Compound, Symmetry, Case, Functional, Result
Al2SiTe, I-42d, -, "derived from AMSET without the carriers' screening of phonons (r²SCAN's bands fitted to HSE06's, with spin-orbit coupling), and from the phonons' Boltzmann equation (r²SCAN)", maximum n-type thermoelectric figure of merit at 600 K (κL scaled from 300 K) 0.2
double perovskite Ba2YSbO6, Fm-3m, -, "PBEsol, on the structure from HSE06, of the electrons alone, at long wavelengths", n (PBEsol) 2.078; Δn (PBEsol) 0.000
BaSn3S4, P2_1/c, "temperature: 900, bands: hse06, carriers: holes, doping: 19", "strained cells' levels (r²SCAN, without spin-orbit coupling)", hole deformation potential 1.0 eV
MgBeSn2P4, I-4, -, DFT-r2SCAN, maximum directional lattice thermal conductivity at room temperature from the Boltzmann transport equation with r2SCAN 20.93 W/(m·K); r2SCAN isotope effect P = (κ_pure − κ_nat)/κ_nat on the lattice thermal conductivity at room temperature 9.1 %
Mg3Cr2O7, Cmc2_1, temperature: 300, DFT-HSE06, "4-phonon scattering normalised by total scattering for heat-transporting modes at room temperature (phonon Boltzmann equation, HSE06 hybrid DFT) 11.7 %; phonon mean free path at which the normalized cumulative κL reaches 0.5 (BTE with HSE06, T = 300 K) 26.9 nm"
AsClF2, Ama2, (140) surface, DFT-r2SCAN, E_surf 0.04 J m-2
LaMg4Pd, Cmcm, spin-orbit: if heavy, DFT-r2SCAN, "minimum over directions of the phonon-limited resistivity ρ at room temperature (r2SCAN, with SOC correction if any) 27.83 μΩ cm; ratio of worst-direction to best-direction resistivity in r2SCAN, after any SOC correction 2.10; ρph(77 K) from Ziman's formula (r2SCAN, with any SOC correction) 8.12 μΩ cm; temperature coefficient of the phonon-limited resistivity at room temperature (r2SCAN, with any spin-orbit correction) 0.350 % per K; τ_Drude (300 K, r2SCAN, SOC-corrected where applicable) 8.1 fs; r2SCAN plasma energy including any spin-orbit correction 3.81 eV"
YZr2N3, P-3m1, -, DFT-r2SCAN, "ρ(300 K) for 8 nm × 8 nm wire (r2SCAN, SOC-corrected where applicable) 29.6 μΩ cm; τ_Drude (300 K, r2SCAN, SOC-corrected where applicable) 6.7 fs; ρph(77 K) from Ziman's formula (r2SCAN, with any SOC correction) 1.51 μΩ cm; r2SCAN plasma energy including any spin-orbit correction 6.20 eV; temperature coefficient of the phonon-limited resistivity at room temperature (r2SCAN, with any spin-orbit correction) 0.441 % per K; ρ_max/ρ_min over crystal directions 1.17"
cubic KY3F10, -, -, r²SCAN0, heat of formation -4.41 eV atom⁻¹
CoSn(PO4)2, C2/m, -, r²SCAN+U, modulus of rigidity 61 GPa; Young modulus 150 GPa
HfPdAu2(100) slab, Pmmn, -, DFT-r2SCAN, E_surf 1.48 J m-2
Ti3Sn7O20, Cmmm, -, "r²SCAN with the gap of HSE06, with independent particles", extinction coefficient κ of the film at a wavelength of 248 nm 0.83; film refractive index at 248 nm 2.51